Simulation summary

We ran HSE06+D3 on C8H10ClNO (P-1, triclinic) and found that its computed electronic band gap is 3.98 eV. We ran rVV10 on C3H3BrN2O3 (P21/m) (+1% biaxial strain in the (001) plane, other dimensions held) (remark: doubtful) and found that its directionally averaged hole effective mass (harmonic mean) is 2.994 m_e. We ran hybrid DFT (HSE06) on Zn2GaAl (C2/m, monoclinic) (remark: doubtful: it relaxed to a cell whose proportions differ from the given one's by over 8%) and found that its computed electronic band gap is 0.00 eV. When Sn5S2Te3 (R-3m, rhombohedral) is calculated with DFT-PBEsol, the E_form is -0.34 eV/atom.